{"formula": "gaseous Sb(SiH3)2⁺", "case": "singlet, cation of: bis(silyl)antimony", "xc": "r2SCAN-D4//ωB97X-D3(BJ)", "relative electronic energy of the triplet (singlet = 0) [eV]": 0.06}